When an O atom (bonded to 3 Ga at 1.88 to 1.94 Å) in amorphous-phase InGaZnO4 (no defects, quench #7) is calculated with LAK on r2SCAN geometries (remark: such values missed their lab check; a learned potential made the glass), the ¹⁷O quadrupolar coupling constant C_Q is 5.80 MHz.